Calculated properties

hafnium silicon selenide (P4/nmm), +2% biaxial strain in the (100) plane
functional: r²SCAN
remark: without LO-TO splitting
ω_max(Γ): 331 1/cm

WPt2Al4 intermetallic (R-3m)
functional: HSE06
cell volume per atom: 15.6 Å3/atom